4H-silicon carbide in P6_3mc, Ru at an interstitial site, net spin 1 μB at charge +1 and 0 μB at charge 0, in a metastable form at charge 0 | DD-r2SCAN (remark: one charge is never the lowest (negative U)) | mass-weighted displacement ΔQ between charge states +1 and 0: 3.58 amu^½ Å | largest shift in atomic position between the relaxed +1 and 0 charge states: 0.31 Å
silicon, Zn-Co pair (Zn_Si–Co_i), net spin 1 μB at charge 0 and 2 μB at charge -1 | DFT (r2SCAN) (remark: the spin is unsure) | mass-weighted displacement ΔQ between charge states 0 and -1: 1.14 amu^½ Å | largest shift in atomic position between the relaxed 0 and -1 charge states: 0.07 Å
monoclinic HfO2 in P21/c, S on O's site next to a vacancy of O, on the O site with 3 Hf neighbours at a mean 2.08 Å and the O site with 3 Hf neighbours at a mean 2.08 Å, net spin 1 μB at charge +3 and 0 μB at charge +2, in a metastable form at charge +2 | DD-r2SCAN (remark: it has rearranged away from the named sites; one charge is never the lowest (negative U)) | mass-weighted displacement ΔQ between charge states +3 and +2: 2.91 amu^½ Å | largest shift in atomic position between the relaxed +3 and +2 charge states: 0.25 Å